First-principles data

## As4Mg3Rb2Si in #21
DFT-PBEsol results
volume: 26.4 Å³/atom

## Ga4TiV2 in #139
SG4 results
volume: 14.5 Å³/atom